DFT results

Q: What does r²SCAN give for Ir$_{3}$Ni$_{3}$Ge$_{2}$Si (P$\bar{6}$2m, No. 189)?
A: The density of states within about 0.2 eV of the Fermi level is 0.537 states/eV per atom.

Task: estimate the DFT-LDA result for intermetallic Ba$_{2}$SrCa (Pmmm, No. 47).
Answer: density of states within about 0.2 eV of the Fermi level 1.129 states/eV per atom and mean Fermi velocity 3.298 10⁵ m/s

Task: estimate the LDA (VWN) result for intermetallic TaPd$_{2}$Ga (P4/mmm, No. 123).
Answer: density of states within about 0.2 eV of the Fermi level 0.637 states/eV per atom and mean Fermi velocity 4.980 10⁵ m/s

Task: estimate the r2SCAN+D3(BJ)-ATM result for intermetallic BaMg$_{2}$InGa (I4mm, No. 107).
Answer: density of states within about 0.2 eV of the Fermi level 0.455 states/eV per atom

Task: estimate the WC result for intermetallic Fe$_{2}$Ni (Cmmm, No. 65).
Answer: density of states within about 0.2 eV of the Fermi level 0.961 states/eV per atom, spin polarisation near the Fermi level -40.19 % and largest spin moment on one atom 2.459 μB

Task: estimate the BEEF-vdW result for intermetallic AgCuZn$_{2}$ (Pmm2, No. 25).
Answer: density of states within about 0.2 eV of the Fermi level 0.299 states/eV per atom and mean Fermi velocity 11.28 10⁵ m/s

Q: What does HISS give for intermetallic Ti$_{5}$Cu (Cmmm, No. 65) (same cell size and shape as V$_{5}$Cu)?
A: The density of states within about 0.2 eV of the Fermi level is 0.717 states/eV per atom.

Task: estimate the DFT-LDA result for NbMo$_{2}$Se$_{2}$Te$_{4}$ (P3m1, No. 156) ((0001) biaxial strain, ε$_{∥}$ = -4.5%, ε$_{⊥}$ = 0).
Answer: density of states within about 0.2 eV of the Fermi level 0.390 states/eV per atom

Q: What does LDA+SOC give for intermetallic ZrWV$_{4}$ (F$\bar{4}$3m, No. 216)?
A: The density of states within about 0.2 eV of the Fermi level is 1.425 states/eV per atom.

Q: What does v2-sregTM give for intermetallic Co$_{3}$PtNi$_{2}$ (P3m1, No. 156)?
A: The density of states within about 0.2 eV of the Fermi level is 0.980 states/eV per atom, the spin polarisation near the Fermi level is -68.76 % and the largest spin moment on one atom is 1.857 μB.

Q: What does r2SCAN+SOC give for intermetallic Ti$_{2}$Ru$_{3}$AgAl$_{2}$ (P4/mmm, No. 123)?
A: The density of states within about 0.2 eV of the Fermi level is 0.223 states/eV per atom.

Q: What does rev-vdW-DF2 give for intermetallic Ti$_{4}$Zr (I4/m, No. 87)?
A: The density of states within about 0.2 eV of the Fermi level is 1.501 states/eV per atom.

Task: estimate the r2SCAN+rVV10 result for intermetallic PtPd$_{2}$Au (P4/mmm, No. 123) (same cell size and shape as PtPd$_{2}$Cu).
Answer: density of states within about 0.2 eV of the Fermi level 1.038 states/eV per atom and mean Fermi velocity 3.848 10⁵ m/s

Q: What does WC give for intermetallic RuAgZn$_{2}$ (Fm$\bar{3}$m, No. 225)?
A: The density of states within about 0.2 eV of the Fermi level is 0.341 states/eV per atom and the mean Fermi velocity is 5.640 10⁵ m/s.

Q: What does HSE give for strontium ruthenium arsenide (SrRu$_{2}$As$_{2}$) (I4/mmm, No. 139)?
A: The density of states within about 0.2 eV of the Fermi level is 0.237 states/eV per atom.

Task: estimate the GGA-PBEsol result for HfMo2C2N (P3m1).
Answer: density of states within about 0.2 eV of the Fermi level 0.438 states/eV per atom, Drude plasma energy (mean over directions) 3.471 eV, Drude plasma energy (in the basal plane) 4.189 eV, Drude plasma energy (along c) 1.024 eV, resistivity times mean free path, ρλ (mean over directions) 16.47 10⁻¹⁶ Ω m² and resistivity times mean free path, ρλ (in the basal plane) 11.39 10⁻¹⁶ Ω m²

Task: estimate the DFT-LDA result for intermetallic MoPd$_{4}$ (I4/m, No. 87) (under biaxial strain of +3% in the (001) plane).
Answer: density of states within about 0.2 eV of the Fermi level 0.767 states/eV per atom, energy relative to the unstrained cell 19.66 meV/atom and mean in-plane stress, positive in tension 6.933 GPa

Task: estimate the GGA-PBEsol result for yttrium gallium oxide (Y$_{3}$GaO) (Pm$\bar{3}$m, No. 221).
Answer: density of states within about 0.2 eV of the Fermi level 0.519 states/eV per atom, shear modulus (Hill average) 54.03 GPa, Young's modulus (Hill average) 135.8 GPa, elastic constant C11 177.4 GPa, elastic constant C12 50.79 GPa and elastic constant C44 48.60 GPa

Task: estimate the DFT-LDA result for Ti2VSi3 (Amm2) (at 8 GPa).
Answer: density of states within about 0.2 eV of the Fermi level 0.626 states/eV per atom

Q: What does GGA-PBEsol give for intermetallic Zr$_{2}$InAl (Cmmm, No. 65)?
A: The density of states within about 0.2 eV of the Fermi level is 0.721 states/eV per atom, the mean Fermi velocity is 4.066 10⁵ m/s, the shear modulus (Hill average) is 54.14 GPa, the Young's modulus (Hill average) is 139.2 GPa, the Drude plasma energy (mean over directions) is 4.825 eV and the resistivity times mean free path, ρλ (mean over directions) is 11.22 10⁻¹⁶ Ω m².

Task: estimate the r2SCAN-L result for InGa$_{2}$NSb$_{2}$ (Cm, No. 8).
Answer: density of states within about 0.2 eV of the Fermi level 0.152 states/eV per atom

Q: What does GGA-PBEsol give for C40 TaGe$_{2}$?
A: The density of states within about 0.2 eV of the Fermi level is 0.384 states/eV per atom.

Q: What does GGA-PBEsol give for NbWSe2Te2 (P3m1)?
A: The density of states within about 0.2 eV of the Fermi level is 0.569 states/eV per atom.

Q: What does WC give for strontium chromium carbide (SrCr$_{2}$C$_{2}$) (I4/mmm, No. 139)?
A: The density of states within about 0.2 eV of the Fermi level is 0.949 states/eV per atom and the largest spin moment on one atom is 0.000 μB.

Q: What does HSE give for Sc$_{3}$Se$_{2}$S$_{2}$ (C2/m, No. 12) (under biaxial strain of +1% in the (001) plane)?
A: The density of states within about 0.2 eV of the Fermi level is 0.234 states/eV per atom, the energy relative to the unstrained cell is 2.022 meV/atom and the mean in-plane stress, positive in tension is 1.494 GPa.

Task: estimate the GGA-PBEsol result for titanium cobalt boride (TiCo$_{3}$B) (Pm$\bar{3}$m, No. 221) (same cell size and shape as ZrCo$_{3}$B).
Answer: density of states within about 0.2 eV of the Fermi level 0.336 states/eV per atom and largest spin moment on one atom 0.000 μB

Q: What does HSEsol+SOC give for intermetallic Ti$_{2}$WNi (Fm$\bar{3}$m, No. 225) (+1.5% strain along [001], no Poisson relaxation)?
A: The density of states within about 0.2 eV of the Fermi level is 0.305 states/eV per atom, the mean Fermi velocity is 3.500 10⁵ m/s, the energy relative to the unstrained cell is 3.183 meV/atom and the uniaxial stress, positive in tension is 4.824 GPa.

Q: What does HSE give for Ti2WIn (P4/mmm) (+1% uniaxial strain along [110])?
A: The density of states within about 0.2 eV of the Fermi level is 0.425 states/eV per atom, the mean Fermi velocity is 4.615 10⁵ m/s, the energy relative to the unstrained cell is 1.212 meV/atom and the uniaxial stress, positive in tension is 2.171 GPa.

Task: estimate the HSEsol+SOC result for MoO2I2 (C2/c) (at 4 GPa).
Answer: density of states within about 0.2 eV of the Fermi level 0.099 states/eV per atom

Q: What does r²SCAN give for Al2B3N4Sb (Imm2)?
A: The density of states within about 0.2 eV of the Fermi level is 0.102 states/eV per atom.

Q: What does LDA (VWN) give for intermetallic RhCuAl$_{2}$ (P6$_{3}$mc, No. 186)?
A: The density of states within about 0.2 eV of the Fermi level is 0.385 states/eV per atom.

Q: What does HSE give for strontium copper indium silicide (Sr$_{2}$Cu$_{2}$InSi) (P4mm, No. 99) (same cell size and shape as Sr$_{2}$Ir$_{2}$InSi)?
A: The density of states within about 0.2 eV of the Fermi level is 0.406 states/eV per atom.